DFT results

With LAK, we obtain for ZnSnN2 [Pmc21] an energy relative to the Pna21 order of 2.479 meV/atom.